Calculated properties

A neutral nitrogen vacancy defect (VN) in orthorhombic Ti3GeN [Cmcm] (30-atom cell, from the pure elements) was studied in r²SCAN, where its energy of formation equals 4.62 eV. Within PET-OMat-S (machine-learned potential), a neutral Ru-on-Zr antisite in Zr2RuPd [P4/mmm] (32-atom cell, from the pure elements) is found to have an energy of formation of 0.96 eV. A neutral hafnium antisite on the vanadium site (Hf(V)) (site 2 of 2) in rhombohedral V3HfC4 [R-3m] (32-atom cell, from the pure elements) was studied in r²SCAN, where its energy of formation equals -0.49 eV. A neutral niobium vacancy defect (VNb) (next to 2 Ge, 2 Nb, 6 Si and 2 Ti) in monoclinic Nb4Ti4Si5Ge3 [Pm] (32-atom cell, from the pure elements) was studied in GGA-PBEsol, where its energy of formation equals 2.07 eV. A neutral silver vacancy defect (VAg) in orthorhombic InAg2Au3 [Pmmn] (24-atom cell, from the pure elements) was studied in HSE06 (remark: doubtful: it includes the strain energy of another functional's geometry), where its energy of formation equals 0.54 eV. A neutral Zr-on-In antisite in Zr3InCN [P-3m1] (36-atom cell, from the pure elements) was studied in HSE06 (remark: doubtful: it includes the strain energy of another functional's geometry), where its energy of formation equals 1.40 eV. A neutral silicon vacancy defect (VSi) (site 2 of 3) in tetragonal Pt3IrCa2Si4 [P-4m2] (30-atom cell, from the pure elements) was studied in GGA-PBEsol, where its energy of formation equals 1.61 eV. Within HSE06, a neutral P-on-Sb antisite in La4SbP2Se [P2/m] (32-atom cell, from the pure elements) (remark: doubtful: it includes the strain energy of another functional's geometry) is found to have an energy of formation of -0.59 eV. Within GGA-PBEsol, a neutral Mg vacancy in SrMg2Ag9 [R-3m] (48-atom cell, from the pure elements) is found to have an energy of formation of 1.59 eV. A neutral iron vacancy defect (VFe) in tetragonal Sn3FeCa [I4mm] (25-atom cell, from the pure elements) was studied in r2SCAN+rVV10 (remark: doubtful: it includes the strain energy of another functional's geometry), where its energy of formation equals -0.30 eV. A neutral nitrogen antisite on the phosphorus site (NP) in rhombohedral Al2Ga2N3P [R3m] (32-atom cell, from the pure elements) was studied in GGA-PBEsol, where its energy of formation equals -1.37 eV. Within r²SCAN, a neutral V vacancy (site 3 of 3) in TiV3C2Ge2 [P3m1] (32-atom cell, from the pure elements) is found to have an energy of formation of 3.27 eV. A neutral germanium antisite on the phosphorus site (GeP) in orthorhombic Fr2GeP2 [Ibam] (30-atom cell, from the pure elements) was studied in HSE06, where its energy of formation equals 1.33 eV. Within SevenNet-l3i5+D3(BJ) (machine-learned potential), a neutral Cl vacancy (site 3 of 3) in TiCl3 [C2/c] (32-atom cell, Ti-rich) is found to have an energy of formation of 0.74 eV. Within r²SCAN, a neutral S-on-Se antisite (next to 3 Pb and 3 Sn) in Pb3Sn2S3Se2 [Cm] (30-atom cell, from the pure elements) is found to have an energy of formation of 0.02 eV. A neutral gallium antisite on the magnesium site (GaMg) in trigonal GaCuPdY3Mg3 [P3] (27-atom cell, from the pure elements) was studied in GGA-PBEsol, where its energy of formation equals -0.81 eV.